First-principles data

compound, symmetry, case, method, remark, volume [Å³/atom]
Mo4ZnSiC2, "P-6m2, No. 187", -, PET-MAD-S 1.6 (machine-learned potential), -, 13.0
Pb5SnTe6, "C2/m, No. 12", -, DFT-LDA, -, 32.6
MnNi2CuN, P4/mmm, -, DFT-LDA, not the ground state, 10.1
CdPtSn2O6, "Cmmm, No. 65", uniaxial strain ε = -0.75% along [001], BLYP, -, 13.9
BaMgO2, P3121, -, r2SCAN meta-GGA, -, 17.0
Ba2RuZnO6, "Fm-3m, No. 225", uniaxial strain ε = +2% along [111], HSE06 hybrid DFT, not the ground state, 13.2
IrNi4Zn5, "P4/mmm, No. 123", -, DFT (PBEsol), -, 11.9
W3Mo, "Cmcm, No. 63", -, DFT (PBEsol), -, 15.6